InGaZnO$_{4}$ (amorphous), O atom (bonded to 1 In, 1 Ga and 2 Zn; to 1 Ga and 2 Zn without the defect; 2.64 Å from the defect) at an O vacancy holding two H (charge 0; as two H on metals; the missing O was bonded to 3 In and 1 Zn; nearest metals Zn at 1.9 Å, In at 2.2 Å, In at 2.2 Å, In at 2.3 Å and Zn at 3.0 Å); HSE06 on r2SCAN geometries (remark: such values missed their lab check; a learned potential made the glass); ¹⁷O QCC (C_Q) -1.59 MHz